DFT results

According to LDA, CuSiO₃·H₂O dioptase has a μ_spin(Cu) of 0.53 μ_B.

According to PBEsol, BaCuB2O5 (space group C2) has a μ_spin(Cu) of 0.59 μ_B.

According to revTPSS, blue vitriol (CuSO₄·5H₂O) has a μ_spin(Cu) of 0.72 μ_B.

At the B3LYP level, Ca₂CuO₃ (space group Immm, no. 71) shows a μ_spin(Cu) of 0.60 μ_B. In experiments on it, the ordered moment is 0.1 μB (for Cu, approximate value).